According to r²SCAN+rVV10, antipolar orthorhombic (Pbca) Hf0.5Zr0.5O2 with Ce on 12.5% of the cation sites (clamped to the polar phase's (001) plane at -2% biaxial strain, in its own lowest orientation, one quasi-random Hf14Zr14Ce4O64 cell) has a crystal volume per cation-sublattice site of 34.21 Å^3 and an average in-plane stress (positive = tensile, negative = compressive) of -0.4 GPa.

At the r²SCAN+rVV10 level, polar orthorhombic (Pca21) ZrO2 with Ba on 3.12% of the cation sites and W on 3.12% of the cation sites (stress-free, one quasi-random Zr30BaWO64 cell, uniform polarization reversal through the tetragonal structure) shows a mean anion displacement between the two polarization states, relative to the cations of 0.570 Å and an average effective charge carried by an anion during switching of -1.96 e.